Calculations on the In-O bond-breaking reaction in wet etching of In silicate (cluster model [In(OH)₃-OSi(OH)₃]⁻) by aqueous HF (3 additional explicit waters, etchant concentration 1 mol/L, via initial coordination of the entering group to the metal) with ωB97M-V/C-PCM//B3LYP-D4 (remark: this method missed its lab check; the change with temperature is unreliable; the metal has fewer neighbors than in many solids, so may react far more easily than its film; the metal may hold too few waters; ωB97M-V's barriers on metals are below measured ones; forms with a further bridge, which can be much lower, were left out) yield a log10(k_Eyring/s⁻¹) per bond at 80 °C with 1 mol/L etchant of 7.6.
With r²SCAN-D4/SMD//B3LYP-D4, we obtain for the aqueous cleavage of the Si-Cl bond of SiCl3-Cl by acid hydrolysis with H3O⁺ (3 further explicit waters, etchant at 1 mol/L, associative path) (remark: this method missed its lab check; the change with temperature is unreliable; probably too high, as the hydronium must stay beside the bond) a log10(k_Eyring/s⁻¹) per bond at 80 °C with 1 mol/L etchant of -0.7 and a log10(k_Eyring/s⁻¹) per bond at 160 °C with 1 mol/L etchant of -0.1.